Calculated properties

formula, space group, system, theory, result
(010) orthorhombic Al5PAsSb3 surface, Imm2, 6.3 Å film, HSE12, calculated energy gap 0.57 eV
(100) tetragonal ZnNi2Co surface, I4/mmm, 3.5 Å film, HSE12, calculated energy gap 0.00 eV
(100) tetragonal Al5W2 surface, P4/mbm, 4.6 Å film, DFT-PBEsol, calculated energy gap 0.00 eV
Ni2Cu3Al3, P-62m, "(10-10) surface, 11.2 Å film", DFT-HSE06, WF 4.54 eV